Simulation summary

We ran r2SCAN+rVV10 on amorphous Hf77Al23 oxynitride with 43% N (remark: a learned potential made the glass) and found that its density is 8.873 g/cm³, its Young's modulus is 166 GPa, its mean coordination of the cations is 5.65, its mean bond length is 2.088 Å and its formation energy is -2.73 eV/atom.
We ran r2SCAN on glassy Hf–Zr–Mg–O (21.5 at.% Hf, 10.2 at.% Zr, 2.4 at.% Mg and 65.9 at.% O) (remark: a learned potential made the glass) and found that its static dielectric constant is 19.6.